Calculations on AlGaGe2Se2 [#10] with r2SCAN+D3(BJ) yield a volume per atom of 24.1 Å³/atom.
Calculations on SrPdIn4 [#63] with SOGGA11 yield a volume per atom of 26.4 Å³/atom.